At the DFT-r2SCAN level, interstitial Ag in Ta2C (P-3m1) shows a Bader charge of Ag of -1.45 e, a magnetic moment of Ag of 0.0 μB, a relaxation volume of 24.2 Å³, a shortest Ag-Ta distance of 2.43 Å and a shortest Ag-C distance of 2.55 Å.

At the DFT-r2SCAN level, Ag_Ti substitutional defect in amorphous Ti₃₅Al₁₅N₅₀ (mean of the per-site values) (remark: a learned potential made the glass) shows a Bader charge of Ag of 0.17 e, a Bader volume of Ag of 18.0 Å³, a magnetic moment of Ag of 0.0 μB and a distance from Ag to its nearest atom of 2.24 Å.

At the DFT-r2SCAN level, Ag at the Si position in MoSi₂ (No. 139) shows a Bader charge of Ag of -0.40 e, a magnetic moment of Ag of 0.0 μB, a relaxation volume of 6.6 Å³, a shortest Ag-Si distance of 2.58 Å and a shortest Ag-Mo distance of 2.70 Å.

According to r2SCAN+rVV10, Ag single atom + V_Se(top) in free-standing InSe monolayer (as adsorbed, bottom-side approach) has a Bader charge of Ag of 0.44 e, a Hirshfeld moment of Ag of 0.00 μB, a net spin moment of 1 μB and a shortest Ag-Se distance of 2.66 Å.

According to DFT-r2SCAN, Ag at the N position in TiN (No. 225) has a Bader charge of Ag of -0.78 e, a magnetic moment of Ag of 0.0 μB, a relaxation volume of 15.3 Å³, a shortest Ag-Ti distance of 2.39 Å and a shortest Ag-N distance of 3.00 Å.

At the DFT-r2SCAN level, Ag on N's site in Ta2N (P-31m) (the lowest of the inequivalent sites) shows a Bader charge of Ag of -1.43 e, a magnetic moment of Ag of 0.0 μB, a relaxation volume of 21.5 Å³, a shortest Ag-Ta distance of 2.50 Å and a shortest Ag-N distance of 3.15 Å.

According to DFT-r2SCAN, vacancy-assisted Ag migration in Al₃Sc (No. 221) (substitutional on the Al site, paired with V_Al) has a Bader charge of Ag (in the lowest state) of -1.29 e, a magnetic moment of Ag (in the lowest state) of 0.0 μB, a relaxation volume (in the lowest state) of 1.3 Å³, a shortest Ag-Al distance (in the lowest state) of 2.85 Å and a shortest Ag-Sc distance (in the lowest state) of 2.95 Å.

According to r2SCAN+rVV10, single Ag atom on free-standing graphene with a six-atom vacancy (one ring removed) whose 6 edge atoms are substituted by N (relaxed adsorption geometry) has a Bader charge of Ag of 0.69 e, a Hirshfeld moment of Ag of 0.00 μB, a net spin moment of 0 μB and a shortest Ag-N distance of 2.52 Å.

At the r2SCAN (VASP) level, Ag interstitial at the (111) coherent twin boundary in Ge (No. 227) (net charge +1 e) shows a Bader charge of Ag (on the lowest site in the fault) of 0.2 e, a shortest Ag-Ge distance (on the lowest site in the fault) of 2.713 Å, a Bader charge of Ag (far from the fault) of 0.1 e and a shortest Ag-Ge distance (far from the fault) of 2.597 Å.

According to DFT-r2SCAN, Ag on Zn's site at the intrinsic stacking fault on (111) in ZnTe (F-43m) (charge -1) has a Bader charge of Ag (on the site nearest the fault plane) of 0.12 e, a distance from Ag to its nearest atom (on the site nearest the fault plane) of 2.742 Å, a Bader charge of Ag (far from the fault) of 0.12 e and a distance from Ag to its nearest atom (far from the fault) of 2.741 Å.

According to DFT-r2SCAN, Ag at the Mo position in MoN (No. 62) has a Bader charge of Ag of 0.54 e, a magnetic moment of Ag of 0.0 μB, a relaxation volume of 4.1 Å³, a shortest Ag-N distance of 2.28 Å and a shortest Ag-Mo distance of 2.79 Å.

At the r2SCAN+rVV10 level, one Ag atom on free-standing monolayer h-BN with a single B vacancy, at 4% biaxial tension (relaxed adsorption geometry) shows a Bader charge of Ag of 0.80 e, a Hirshfeld moment of Ag of 0.51 μB, a net spin moment of 2 μB and a shortest Ag-N distance of 2.07 Å.

According to DFT-r2SCAN, Ag at the Ti position in Ti₂CN (No. 141) (ordered alloy) has a Bader charge of Ag of 0.48 e, a magnetic moment of Ag of 0.0 μB, a relaxation volume of 6.3 Å³, a shortest Ag-C distance of 2.14 Å and a shortest Ag-N distance of 2.34 Å.

According to DFT-r2SCAN, Ag on W's site in W2C (P-31m) has a Bader charge of Ag of 0.06 e, a magnetic moment of Ag of 0.0 μB, a relaxation volume of 3.4 Å³, a shortest Ag-C distance of 2.21 Å and a shortest Ag-W distance of 2.79 Å.

At the DFT-r2SCAN level, an O vacancy complexed with Ag at the Zn position in wurtzite ZnO (No. 186) (charge -1, atom: Ag with 3 O at 2.36 Å and 3 Zn at 2.55 to 2.56 Å, part of the defect) shows a Bader charge of Ag (ground state) of 0.20 e.

According to DFT-r2SCAN, Ag_Ta substitutional defect in amorphous Ta₄N₅ (mean of the per-site values) (remark: a learned potential made the glass) has a Bader charge of Ag of 0.32 e, a Bader volume of Ag of 16.8 Å³, a magnetic moment of Ag of 0.0 μB and a distance from Ag to its nearest atom of 2.25 Å.

At the DFT-r2SCAN level, vacancy-assisted Ag migration in Mo₂N (No. 141) (substitutional on the Mo site, paired with V_Mo) shows a Bader charge of Ag (in the lowest state) of 0.01 e, a magnetic moment of Ag (in the lowest state) of 0.0 μB, a relaxation volume (in the lowest state) of 0.0 Å³, a shortest Ag-N distance (in the lowest state) of 2.56 Å and a shortest Ag-Mo distance (in the lowest state) of 2.73 Å.

At the DFT-r2SCAN level, Ag substituting for Re at the I2 intrinsic stacking fault on (0001) in Re (No. 194) shows a Bader charge of Ag (on the site nearest the fault plane) of -0.28 e, a distance from Ag to its nearest atom (on the site nearest the fault plane) of 2.774 Å, a Bader charge of Ag (far from the fault) of -0.33 e, a distance from Ag to its nearest atom (far from the fault) of 2.758 Å and a relaxation volume (far from the fault) of 1.0 Å³.